Formula & Symmetry & Case & Theory & Surface formation energy [J m-2] \\
\hline
rocksalt SnTe & - & (210) slab & r2SCAN+rVV10 & 0.39 \\
LiIn₃As₂S₂ & P-4m2, tetragonal & (001) slab & r2SCAN+rVV10 & 0.54 \\